ScPtAu$_2$ [I4/mmm, tetragonal] by r²SCAN -> Sc 3d partial density of states at the Fermi level per eV per Sc atom 0.42, Pt 5d partial density of states at the Fermi level per eV per Pt atom 0.15, Au 5d partial density of states at the Fermi level per eV per Au atom 0.13